Computed values

r2SCAN predicts that tetragonal Ni2 O6 Sr3 (No. 139) has a bulk modulus K of 124 GPa.
r2SCAN+rVV10 predicts that monoclinic Hg2 O4 S1 (No. 13) has a bulk modulus K of 49 GPa.
Boltzmann equation in r2SCAN gives monoclinic Ag1 Au1 Ge2 Te6 Tl2 (No. 15) (temperature: 300) a mean fractional phonon linewidth at T = 300 K from r²SCAN Boltzmann transport calculations of 10.64 %.
r2SCAN gives WP (I41md) a formation energy of -0.41 eV per atom.